According to RPBE//r2SCAN+rVV10, the reaction MoCl5 → MoCl4* + Cl* (dissociative adsorption) on bare Si(100), with buckled dimers (p(2×2)) (surface supercell of 1.18 nm²) (remark: not checked against measurements; an electron probably moves on adsorption; the surface has already gained unpaired spins) has an E_ads of the unreacted molecule (negative = bound) of -2.30 eV.
At the rev-vdW-DF2//r2SCAN+rVV10 level, the etch step (*Si)Si(OH)3 + H2O(g) → *SiH + Si(OH)4(g) (H2O breaking the last Si-Si back bond; once the site has reacted with 2 H2O) on Si0.5Ge0.5(100)-(2×1), with one H on each dimer atom (at the Si that starts bonded to O at 1.63, O at 1.64, O at 1.65 and Si at 2.36 Å, whose 2.36 Å bond breaks, 1.22 nm² cell) (remark: not checked against measurements; one random arrangement of the alloy) shows an adsorption energy ΔE_ads of the unreacted species (more negative = more strongly bound) of -0.44 eV.
At the HSE06-D3(BJ)//r2SCAN+rVV10 with a CCSD(T) cluster correction level, the etch step (*O)SiF3 + CH3F(g) → *OCH3 + SiF4(g) (CH3F breaking the last Si-O back bond; once the site has reacted with 2 HF) on hydroxylated α-cristobalite SiO2(101) (4.9 OH/nm², single silanols) (in-plane cell area of 1.63 nm²) (remark: not checked against measurements) shows an adsorption energy ΔE_ads of the unreacted species (more negative = more strongly bound) of -0.34 eV, an energy of the separated products relative to the separated reactants of -0.17 eV, an E(adsorbed products) − E(separated reactants) of -0.23 eV and a desorption energy of the gas-phase product of 0.06 eV.
According to RPBE//r2SCAN+rVV10, the ligand transfer O* + BBr3 → O-BBr2* + Br*, which hands Br to a top Hf atom (originally bonded to 6 O) on bare monoclinic HfO2(-111) (1.31 nm² cell) (remark: not checked against measurements) has an adsorption energy E_ads prior to reaction, with negative values for exothermic adsorption of -1.48 eV and an energy of reaction, separated reactants to product of -1.44 eV.
According to ωB97M-V//r2SCAN+rVV10, the reaction AlMe2(OiPr) → AlMe(OiPr)* + Me* (dissociative adsorption) on clean (0001) face of β-Si3N4 (surface supercell of 1.50 nm²) (remark: not checked against measurements) has an E_ads of the unreacted molecule (negative = bound) of -5.50 eV, a product energy referenced to the separated reactants of -6.80 eV and an energy of reaction from isolated reactants to product, at the best site identified of -6.92 eV.
According to RPBE//r2SCAN+rVV10, the reaction H2 → H* + H* (dissociative adsorption) on bare Mo(110) (1.12 nm² cell) (remark: not checked against measurements) has an E_ads of the unreacted molecule (negative = bound) of -0.20 eV and a product energy referenced to the separated reactants of -1.16 eV.
At the HSE06-D3(BJ)//r2SCAN+rVV10 level, the etch step (*Ge)SiHF2 + H2O(g) → *GeH + SiHF2(OH)(g) (H2O breaking the last Si-Ge back bond) on Ge(111), with one H on each top Ge atom (1.25 nm² cell) (remark: not checked against measurements) shows an adsorption energy ΔE_ads of the unreacted species (more negative = more strongly bound) of -0.21 eV, an energy of the separated products relative to the separated reactants of -0.69 eV, an E(adsorbed products) − E(separated reactants) of -0.92 eV and a desorption energy of the gas-phase product of 0.24 eV.